{"formula": "AlCp adsorbed on Al-terminated NiAl(100)", "xc": "rev-vdW-DF2", "remark": "an adsorbate's ring lies on the surface, and has nearly left its metal", "shortest bond between an Al atom of the adsorbate and an Al atom of the surface [Å]": 2.58, "nearest-neighbour C_ads–Al_surf distance [Å]": 2.04, "length of the longest C-C bond within the adsorbed species [Å]": 1.57, "adsorbate Al–C bond length [Å]": 2.01}
{"formula": "Al(CH3CH(CH2)CH3)3* on Al-terminated Ni2Al3(10-11)", "xc": "rev-vdW-DF2", "remark": "some starts fell apart, so it may be short-lived", "shortest bond between an Al atom of the adsorbate and an Al atom of the surface [Å]": 2.87, "nearest-neighbour C_ads–Al_surf distance [Å]": 2.26, "max. Al-C bond length (adsorbate) [Å]": 2.21, "length of the longest C-C bond within the adsorbed species [Å]": 1.55}
{"formula": "Al(CH3)3 adsorbed on Al-terminated RuAl(100) precovered with 1.9 chd per nm²", "case": "1.61 nm² cell, chd: 1,3-cyclohexadiene", "xc": "rev-vdW-DF2", "shortest bond between an Al atom of the adsorbate and an Al atom of the surface [Å]": 2.61, "nearest-neighbour Al_ads–Ru_surf distance [Å]": 2.67, "nearest-neighbour C_ads–Al_surf distance [Å]": 2.27, "max. Al-C bond length (adsorbate) [Å]": 2.12}
{"formula": "Al(CH3)2 adsorbed on Al/Sc-terminated Al3Sc(111) precovered with 2.5 (MeCp) per nm²", "case": "lateral cell area: 2.03 nm²", "xc": "rev-vdW-DF2", "remark": "the surface itself rearranges; may include a further rebuilding of the surface", "shortest bond between an Al atom of the adsorbate and an Al atom of the surface [Å]": 2.65, "nearest-neighbour Al_ads–Sc_surf distance [Å]": 2.82, "nearest-neighbour C_ads–Sc_surf distance [Å]": 2.79, "max. Al-C bond length (adsorbate) [Å]": 2.01, "max. C-H bond length (adsorbate) [Å]": 1.11}